First-principles data

r2SCAN on r2SCAN+rVV10 geometries gives an unsupported 6-cation-layer ZrO$_{2}$ (001) slab cleaved from the antipolar Pbca phase (10.1 × 5.3 × 5.1 Å indexing cell, bare, 1 Zr replaced by Ge per 53 Å² cell, dopants in the top cation layer) (remark: not checked against measurements) a ΔE$_{sol}$(Ge) (rutile GeO$_{2}$ in, monoclinic ZrO$_{2}$ out) of -0.106 eV per Ge and a doping-induced change in the vacuum level difference (dopant-side surface minus opposite surface) of 0.30 eV.